Computed values

chlorinated rutile TiO2(110), with 2.6 terminal Cl and 2.6 bridging Cl per nm², surface Ti atom (bonded to 4 O and Cl, and to F of the adsorbate; 2.6 Å below the adsorbate-free surface's top heavy atom) beside reacted F2 (split into 2 × F (on Ti)), surface coverage 0.87 nm⁻² | r2SCAN ΔSCF on r2SCAN+rVV10 geometries (remark: its lab check passed, but had no case like this; the substrate's Ti line converged slowly; other products may be lower; less sure for a transition metal in a compound) | initial-state component of the Ti 2p3/2 binding energy shift with respect to the substrate line: -0.10 eV